Computed values

We ran PBEsol on Pb4S5Sn (R-3m) (+4.5% shear strain between [11-20] and [1-100]) and found that its E(ε) − E(0) is 5.653 meV per atom and its shearing stress (τ) is 1.586 GPa. We ran r2SCAN on Nb2Ta3W3 (Immm) and found that its mean density of states in a window of roughly ±0.2 eV centred on E_F is 0.868 states/eV per atom. When Hg6PbTe7 (R3m) is calculated with r2SCAN, the enthalpy of formation is -0.19 eV/atom. When MoNbS6Ti (P3m1) is calculated with GFN1-xTB (tight binding) (remark: doubtful: it relaxed to a cell whose proportions differ from the given one's by over 8%), the atomic volume is 16.7 Å³ per atom.